{"formula": "tetragonal La2NiPd3Al4", "sg": "P-4m2", "xc": "r2SCAN", "ω_p [eV]": 4.10, "r.m.s. Fermi speed [×10⁵ m/s]": 4.24, "product of electrical resistivity ρ and carrier mean free path λ [×10⁻¹⁶ Ω m²]": 13.4, "lowest plasma frequency ω_p [eV]": 2.69, "ω_p,max [eV]": 4.65, "electrical resistivity times electron mean free path (ρ·λ) for transport along the best axis [×10⁻¹⁶ Ω m²]": 10.3}
{"formula": "monoclinic CuSnSbTe3", "sg": "P2_1/m", "xc": "r2SCAN+rVV10", "ω_p [eV]": 2.58, "r.m.s. Fermi speed [×10⁵ m/s]": 5.41, "product of electrical resistivity ρ and carrier mean free path λ [×10⁻¹⁶ Ω m²]": 44.6, "lowest plasma frequency ω_p [eV]": 0.73, "ω_p,max [eV]": 3.16, "electrical resistivity times electron mean free path (ρ·λ) for transport along the best axis [×10⁻¹⁶ Ω m²]": 28.5}
{"formula": "orthorhombic Ni3P", "sg": "Pnma", "xc": "r2SCAN", "ω_p [eV]": 3.33, "r.m.s. Fermi speed [×10⁵ m/s]": 2.80, "product of electrical resistivity ρ and carrier mean free path λ [×10⁻¹⁶ Ω m²]": 13.8, "lowest plasma frequency ω_p [eV]": 2.48, "ω_p,max [eV]": 4.31, "electrical resistivity times electron mean free path (ρ·λ) for transport along the best axis [×10⁻¹⁶ Ω m²]": 8.10}
{"formula": "orthorhombic Y4PuSe5", "sg": "Immm", "xc": "r2SCAN", "ω_p [eV]": 3.46, "r.m.s. Fermi speed [×10⁵ m/s]": 4.55, "product of electrical resistivity ρ and carrier mean free path λ [×10⁻¹⁶ Ω m²]": 20.5, "lowest plasma frequency ω_p [eV]": 3.32, "ω_p,max [eV]": 3.72, "electrical resistivity times electron mean free path (ρ·λ) for transport along the best axis [×10⁻¹⁶ Ω m²]": 17.4}
{"formula": "LaFe2Ga3", "sg": "Cmcm", "xc": "r2SCAN", "ω_p [eV]": 2.22, "r.m.s. Fermi speed [×10⁵ m/s]": 2.66, "product of electrical resistivity ρ and carrier mean free path λ [×10⁻¹⁶ Ω m²]": 28.3, "lowest plasma frequency ω_p [eV]": 2.11, "ω_p,max [eV]": 2.35, "electrical resistivity times electron mean free path (ρ·λ) for transport along the best axis [×10⁻¹⁶ Ω m²]": 24.5}
{"formula": "Au12In3Ga", "sg": "P4/mmm", "xc": "r2SCAN", "ω_p [eV]": 7.40, "r.m.s. Fermi speed [×10⁵ m/s]": 11.1, "product of electrical resistivity ρ and carrier mean free path λ [×10⁻¹⁶ Ω m²]": 10.3, "lowest plasma frequency ω_p [eV]": 7.26, "ω_p,max [eV]": 7.46, "electrical resistivity times electron mean free path (ρ·λ) for transport along the best axis [×10⁻¹⁶ Ω m²]": 10.1}
{"formula": "BaLaIn6", "sg": "Pmm2", "xc": "r2SCAN", "ω_p [eV]": 3.50, "r.m.s. Fermi speed [×10⁵ m/s]": 5.81, "product of electrical resistivity ρ and carrier mean free path λ [×10⁻¹⁶ Ω m²]": 25.7, "lowest plasma frequency ω_p [eV]": 2.41, "ω_p,max [eV]": 3.95, "electrical resistivity times electron mean free path (ρ·λ) for transport along the best axis [×10⁻¹⁶ Ω m²]": 20.7}
{"formula": "hexagonal TiNbGe", "sg": "P-62m", "xc": "r2SCAN", "ω_p [eV]": 2.02, "r.m.s. Fermi speed [×10⁵ m/s]": 2.19, "product of electrical resistivity ρ and carrier mean free path λ [×10⁻¹⁶ Ω m²]": 27.8, "lowest plasma frequency ω_p [eV]": 1.68, "ω_p,max [eV]": 2.17, "electrical resistivity times electron mean free path (ρ·λ) for transport along the best axis [×10⁻¹⁶ Ω m²]": 24.5}
{"formula": "rhombohedral Sc3HfAl8", "sg": "R3m", "xc": "r2SCAN", "ω_p [eV]": 3.27, "r.m.s. Fermi speed [×10⁵ m/s]": 4.38, "product of electrical resistivity ρ and carrier mean free path λ [×10⁻¹⁶ Ω m²]": 21.1, "lowest plasma frequency ω_p [eV]": 2.82, "ω_p,max [eV]": 3.48, "electrical resistivity times electron mean free path (ρ·λ) for transport along the best axis [×10⁻¹⁶ Ω m²]": 18.9}
{"formula": "Nb6MoRu", "sg": "Pm-3", "xc": "r2SCAN", "ω_p [eV]": 3.86, "r.m.s. Fermi speed [×10⁵ m/s]": 3.37, "product of electrical resistivity ρ and carrier mean free path λ [×10⁻¹⁶ Ω m²]": 11.8}
{"formula": "trigonal Ba3PdTe2O9", "sg": "P-3m1", "xc": "r2SCAN", "ω_p [eV]": 0.70, "r.m.s. Fermi speed [×10⁵ m/s]": 2.88, "product of electrical resistivity ρ and carrier mean free path λ [×10⁻¹⁶ Ω m²]": 311, "lowest plasma frequency ω_p [eV]": 0.66, "ω_p,max [eV]": 0.77, "electrical resistivity times electron mean free path (ρ·λ) for transport along the best axis [×10⁻¹⁶ Ω m²]": 262}
{"formula": "orthorhombic ordered Ta0.75Nb0.25Mo2", "sg": "Immm", "xc": "r2SCAN", "ω_p [eV]": 6.63, "r.m.s. Fermi speed [×10⁵ m/s]": 8.38, "product of electrical resistivity ρ and carrier mean free path λ [×10⁻¹⁶ Ω m²]": 9.84, "lowest plasma frequency ω_p [eV]": 6.32, "ω_p,max [eV]": 6.78, "electrical resistivity times electron mean free path (ρ·λ) for transport along the best axis [×10⁻¹⁶ Ω m²]": 9.40}